{"formula": "Sc4GeTe3", "sg": "I4/mmm, no. 139", "xc": "r²SCAN", "plasma frequency [eV]": 3.49, "rms Fermi velocity [×10⁵ m/s]": 4.89, "resistivity times mean free path [×10⁻¹⁶ Ω m²]": 20.8, "lowest plasma frequency [eV]": 2.43, "highest plasma frequency [eV]": 3.91, "resistivity times mean free path along best axis [×10⁻¹⁶ Ω m²]": 17.1}
{"formula": "BaNiCuGe2", "sg": "I-4m2, no. 119", "xc": "r²SCAN", "plasma frequency [eV]": 4.60, "rms Fermi velocity [×10⁵ m/s]": 5.47, "resistivity times mean free path [×10⁻¹⁶ Ω m²]": 13.2, "lowest plasma frequency [eV]": 3.29, "highest plasma frequency [eV]": 5.13, "resistivity times mean free path along best axis [×10⁻¹⁶ Ω m²]": 10.5}
{"formula": "Ti4CuZn5", "sg": "P4/mmm", "xc": "r²SCAN", "plasma frequency [eV]": 4.58, "rms Fermi velocity [×10⁵ m/s]": 5.20, "resistivity times mean free path [×10⁻¹⁶ Ω m²]": 13.0, "lowest plasma frequency [eV]": 3.13, "highest plasma frequency [eV]": 5.15, "resistivity times mean free path along best axis [×10⁻¹⁶ Ω m²]": 10.4}
{"formula": "Y4RuCu2Zn", "sg": "R-3m", "xc": "r²SCAN", "plasma frequency [eV]": 4.30, "rms Fermi velocity [×10⁵ m/s]": 4.89, "resistivity times mean free path [×10⁻¹⁶ Ω m²]": 13.5, "lowest plasma frequency [eV]": 4.25, "highest plasma frequency [eV]": 4.33, "resistivity times mean free path along best axis [×10⁻¹⁶ Ω m²]": 13.3}
{"formula": "V6O13", "sg": "C2/m", "xc": "r2SCAN+U", "plasma frequency [eV]": 1.30, "rms Fermi velocity [×10⁵ m/s]": 2.86, "resistivity times mean free path [×10⁻¹⁶ Ω m²]": 97.1, "lowest plasma frequency [eV]": 0.17, "highest plasma frequency [eV]": 2.13, "resistivity times mean free path along best axis [×10⁻¹⁶ Ω m²]": 38.4}
{"formula": "YZr2RhPt2Zn3", "sg": "Amm2, no. 38", "xc": "r²SCAN", "plasma frequency [eV]": 3.60, "rms Fermi velocity [×10⁵ m/s]": 3.42, "resistivity times mean free path [×10⁻¹⁶ Ω m²]": 13.7, "lowest plasma frequency [eV]": 3.13, "highest plasma frequency [eV]": 4.36, "resistivity times mean free path along best axis [×10⁻¹⁶ Ω m²]": 9.92}
{"formula": "Fe2CoRuP2", "sg": "Pmc21, no. 26", "xc": "r²SCAN", "plasma frequency [eV]": 2.25, "rms Fermi velocity [×10⁵ m/s]": 2.03, "resistivity times mean free path [×10⁻¹⁶ Ω m²]": 23.1, "lowest plasma frequency [eV]": 1.84, "highest plasma frequency [eV]": 2.64, "resistivity times mean free path along best axis [×10⁻¹⁶ Ω m²]": 18.5}
{"formula": "Ti2RuZn", "sg": "P4/mmm, no. 123", "xc": "r²SCAN", "plasma frequency [eV]": 2.86, "rms Fermi velocity [×10⁵ m/s]": 3.79, "resistivity times mean free path [×10⁻¹⁶ Ω m²]": 23.7, "lowest plasma frequency [eV]": 2.72, "highest plasma frequency [eV]": 3.12, "resistivity times mean free path along best axis [×10⁻¹⁶ Ω m²]": 19.6}